DFT (r2SCAN) gives Bi2O2Te (I4/mmm) a second-order elastic constant C44 of 23.82 GPa, a Poisson's ratio (Hill) of 0.307, a speed of sound (longitudinal, polycrystalline) of 3.677 km/s, a transverse sound velocity vt of the polycrystalline aggregate of 1.940 km/s and a θD from the mean sound velocity of 236.4 K.
SevenNet-0 (machine-learned potential) gives CuFe2IO6 (R3) (remark: doubtful: the cell is unstable against strain in DFT) a second-order elastic constant C44 of 35.98 GPa, a Poisson's ratio (Hill) of 0.337, a speed of sound (longitudinal, polycrystalline) of 4.742 km/s, a transverse sound velocity vt of the polycrystalline aggregate of 2.351 km/s and a θD from the mean sound velocity of 347.4 K.